DFT results

[r²SCAN+rVV10] Fr₂NpS₃ (C2/c): effective density of states for holes at room temperature = 2.8e+20 cm⁻³, separation of the two highest valence bands in the VBM spin channel = 0.56 eV, energy offset to the valence-band maximum of the other spin channel = 1.03 eV
[r²SCAN+U] NaTi₄O₈ (P1̄): effective density of states for holes at room temperature = 3.6e+20 cm⁻³, separation of the two highest valence bands in the VBM spin channel = 0.00 eV
[r²SCAN+U+rVV10] Na₂SrMnBr₆ (R3): effective density of states for holes at room temperature = 6.6e+20 cm⁻³, separation of the two highest valence bands in the VBM spin channel = 0.00 eV, energy offset to the valence-band maximum of the other spin channel = 0.37 eV
[r²SCAN+U] V₄O₃F₉ (P1): effective density of states for holes at room temperature = 5.5e+20 cm⁻³, separation of the two highest valence bands in the VBM spin channel = 0.01 eV, energy offset to the valence-band maximum of the other spin channel = 2.47 eV